When calcium cadmium aluminum silicide (CaCdAlSi2) (space group P3m1, No. 156) is calculated with MACE-MPA-0 (machine-learned potential), the volume is 22.6 Å³/atom.
When cesium thallium fluoride (CsTlF3) (space group Fm-3m, No. 225) (+1% equibiaxial strain in (001)) is calculated with LDA, the computed smallest direct gap is 2.264 eV.